h-BN (P63/mmc), C on B's site next to a vacancy of B, at the measured lattice, charge 0, spin 1, about Cs symmetry, nucleus: N with 2 B at 1.40 Å, with the most spin | DFT-HSE06 (remark: not fully relaxed) | principal component of A(¹⁴N) with the smallest absolute value 23.6 MHz | ¹⁴N principal hyperfine coupling constant (middle by magnitude) 25.5 MHz | ¹⁴N HFC tensor principal value of greatest magnitude 83.2 MHz | core polarisation term of the ¹⁴N isotropic HFCC -19.4 MHz
wurtzite AlN (P63mc), Sc on Al's site next to a vacancy of Al, charge -2, spin 1/2, about C1 symmetry, nucleus: N with 3 Al at 1.87 to 1.89 Å, with the most spin | DFT-HSE06 | principal component of A(¹⁴N) with the smallest absolute value -7.65 MHz | ¹⁴N principal hyperfine coupling constant (middle by magnitude) -7.78 MHz | ¹⁴N HFC tensor principal value of greatest magnitude 105 MHz | core polarisation term of the ¹⁴N isotropic HFCC -37.2 MHz